Calculated properties

With MACE-MPA-0 (machine-learned potential), we obtain for substitutional Ge on the As site (next to 3 Hf and 3 Y) in Y$_5$Hf$_3$As$_8$ in R-3m, rhombohedral (1 in every 16 substituted) a ΔE$_{sub}$ of 1.00 eV. Calculations on substitutional Cu on the Ge site (site 2 of 2) in Ge$_3$N$_4$ in P31c, trigonal (1 in every 12 substituted) with r2SCAN+rVV10 (remark: doubtful: it includes the strain energy of another functional's geometry) yield a ΔE$_{sub}$ of 4.96 eV. With MACE-MPA-0 (machine-learned potential), we obtain for Se substituting for As in K2CaMgAs2 in P-4m2 (1 in 8) a ΔE$_{sub}$ of -0.98 eV. Calculations on substitutional Pb on the Sn site in Cu$_2$HgSnS$_4$ in I-42m, tetragonal (1 in every 4 substituted) with PBEsol yield a ΔE$_{sub}$ of 0.86 eV. Calculations on substitutional Ge on the Al site (site 2 of 3) in ScIn$_2$Al$_3$N$_6$ in Cm, monoclinic (1 in every 9 substituted) with vdW-DF-cx (remark: doubtful: it includes the strain energy of another functional's geometry) yield a ΔE$_{sub}$ of 3.68 eV. Calculations on substitutional Nb on the Ti site (8-fold site) in hexagonal Ti$_5$Si$_3$ (1 in every 30 substituted) with HSE06 yield a ΔE$_{sub}$ of 0.07 eV. Calculations on substitutional Ag on the Pd site (next to 2 Ge and 9 Pd) in Pd$_5$Ge in C2/m, monoclinic (1 in every 30 substituted) with r²SCAN yield a ΔE$_{sub}$ of 0.45 eV. Calculations on Al substituting for Ag in hcp Ag in P63/mmc (1 in 36) with PBEsol (remark: doubtful) yield a ΔE$_{sub}$ of -0.70 eV. Calculations on substitutional Ti on the Ru site in Ru$_2$Al$_3$ in I4/mmm, tetragonal (1 in every 10 substituted) with SevenNet-0 (machine-learned potential) yield a ΔE$_{sub}$ of 0.32 eV. Calculations on substitutional Sb on the Ge site (site 3 of 3) in LiCo$_6$Ge$_6$ in P-31m, trigonal (1 in every 18 substituted) with r²SCAN yield a ΔE$_{sub}$ of -0.12 eV. Calculations on substitutional vanadium on the Ta site in ZrTaS$_2$Te$_2$ in P3m1, trigonal (1 in every 4 substituted) with LDA (remark: doubtful: it includes the strain energy of another functional's geometry) yield a ΔE$_{sub}$ of 0.44 eV. With rVV10, we obtain for Sr substituting for Nb in 1T-NbSe2 in P-3m1 (1 in 9) a ΔE$_{sub}$ of 0.19 eV. Calculations on substitutional Pb on the Mg site (site 3 of 3) in Mg$_3$NbIr$_4$ in P4/mmm, tetragonal (1 in every 12 substituted) with HSE06 yield a ΔE$_{sub}$ of 1.28 eV. Calculations on substitutional Sb on the Te site (site 1 of 3) in Cd$_6$STe$_5$ in C222, orthorhombic (1 in every 20 substituted) with MS1 (remark: doubtful: it includes the strain energy of another functional's geometry) yield a ΔE$_{sub}$ of 1.75 eV. With r²SCAN, we obtain for P substituting for N in Sr4In2N in I41/amd (1 in 4) a ΔE$_{sub}$ of 0.19 eV. With r²SCAN, we obtain for substitutional Ag on the Cu site in chalcopyrite CuInTe$_2$ (1 in every 8 substituted) a ΔE$_{sub}$ of 0.04 eV.